Within VASP and PySCF (embedded CASSCF), Cs₂NaScCl₆ doped with trivalent chromium is found to have a ²E energy of 2.371 eV, a ⁴A_2g → ⁴T_2g absorption peak of 1.481 eV and an emission energy Eem of 1.172 eV.
Within our DFT code and PySCF (periodic CASCI), Cr(III)-doped Cs₂LiInF₆ pressurized to 3 GPa is found to have a ²E energy of 1.930 eV, a ⁴A_2g → ⁴T_2g absorption peak of 1.875 eV, a Stokes shift (4T2) of 0.533 eV and an emission energy Eem of 1.342 eV.
Within VASP and PySCF (embedded CASSCF), K₂NaScF₆ doped with trivalent chromium is found to have a ²E energy of 2.444 eV, a Stokes shift (4T2) of 0.322 eV and an emission energy Eem of 1.481 eV.